First-principles data

Compound	Symmetry	System	Functional	Result
InS	Pnnm, orthorhombic	point defect Co_In	the study of a defect (r2SCAN, along one configuration coordinate)	width of the defect's emission band at half its height, at 300 K 0.31 eV; defect's Huang-Rhys factor 11.8
tetradymite-type Bi₂Te₂Se	R3̄m, rhombohedral	point defect Cᵢ	the study of a defect (r2SCAN+rVV10, against HSE06's band edges)	defect's formation energy in mid-gap, under the growth that favours it 4.48 eV; interstitial's formation energy in mid-gap, from its element 4.48 eV